Computed values

monoclinic ZnGaInO₄ [P2/m], oxygen–gallium divacancy, cation-ordered structure, O site coordinated by 2 Ga + 2 Zn (mean distance 1.99 Å), total magnetic moment 1 μB for q = 0 and 0 μB for q = -1 / DD-r2SCAN / transition level above valence band (0/-1): 1.78 eV / transition level below conduction band (0/-1): 2.30 eV
a-SiO₂ with 2.1 OSiMe3/nm² and 2.1 OH/nm², etch step (*O)3Si(OH) + H2O(g) → (*O)2Si(OH)2 + *OH (H2O breaking the Si-O back bond), reacting Si initially has O nearest neighbors at 1.60, 1.61, 1.62 and 1.65 Å and loses its bond to the one at 1.65 Å, 1.45 nm² cell / r2SCAN+rVV10 (remark: not checked against measurements; one patch of a glass that a learned potential made; one site of one small amorphous model) / adsorption energy before reaction (negative if bound): -0.59 eV / reaction energy (from the separated reactants to the product): -0.13 eV / reaction energy (from the separated reactants to the product, at the best site found): -0.20 eV